Computed values

SrMn2Si2 (Fmmm) / DFT-r2SCAN / total magnetic moment per atom 1.57 μB per atom
ordered GaTe0.25Se0.25S0.5 (Pm) / PET-OMat-S+D3(BJ) (machine-learned potential) / average volume per atom 24.5 A^3/atom